First-principles data

formula; space group; case; functional; remark; result
alpha-aluminium oxide; -; Ca substitutional on Al adjacent to a C substitutional on Al (Ca_Al–C_Al), defect charge -1, electron spin 1/2, point symmetry ~C1; r2SCAN on HSE06 geometries; -; "spin population summed over all Al atoms 0.03 electrons; spin population summed over all C atoms 0.70 electrons; spin population summed over all Ca atoms 0.00 electrons; spin population summed over all O atoms 0.26 electrons"
wurtzite aluminum nitride; P6₃mc, #186; W substitutional on Al (W_Al), 0 charge state, S = 3/2, symmetry close to Cs; r2SCAN on HSE06 geometries; the ground state is unsure; "spin population summed over all Al atoms 0.38 electrons; spin population summed over all N atoms 0.71 electrons; spin population summed over all W atoms 1.91 electrons"